DFT results

r2SCAN+rVV10 predicts that C₂₄H₁₆O₄ (No. 5) has a DOS effective mass md* of the conduction band of 4.4 mₑ, an effective density of states in the conduction band at 300 K of 2.3e+20 per cm³, an energy offset of the second conduction band from the first of 0.03 eV, an effective mass of holes of 46 mₑ, a density of states effective mass of holes of 17 mₑ and a valence-band effective DOS at 300 K of 1.7e+21 per cm³.
r2SCAN+rVV10 gives LuHI (No. 166) a volume of 22 Å³ per atom.
r2SCAN predicts that CaBa₂SbO₆ (No. 148) has a magnetic moment of 0.1 μ_B/atom.
r2SCAN predicts that Ti₂Pr₂O₇ (No. 4) (remark: 4f levels left out) has a distance to the convex hull of 0.0 meV/atom and a ρ of 5.87 g/cm³.
r2SCAN+rVV10 predicts that Fe₂RaSe₃ (No. 6) has an average net Bader charge per Ra atom of 1.55 e, an average net Bader charge per Fe atom of 0.76 e and an average net Bader charge per Se atom of -1.02 e.
r2SCAN gives CrScP (No. 189) a free-carrier plasma frequency of 1.80 eV, a root-mean-square Fermi velocity of 1.92 ×10⁵ m/s, a resistivity–mean free path product (ρλ) of 32.4 ×10⁻¹⁶ Ω m², a lowest plasma frequency ωp of 0.95 eV, a maximum Drude plasma frequency of 2.81 eV and a ρ × λ (best axis) of 14.4 ×10⁻¹⁶ Ω m².
HSE06 gives VOF (No. 14) a calculated band gap Eg of 3.9 eV.
r2SCAN+rVV10 shifted to the HSE06 gap predicts that NpCu₂Ra₂Se₅ (No. 12) has a refractive index n for 589 nm light polarised at 14° to the c axis of 2.31, an index of refraction at 40° to the a-axis for a wavelength of 589 nm of 2.82 and a refractive index along the b axis at 589 nm of 2.97.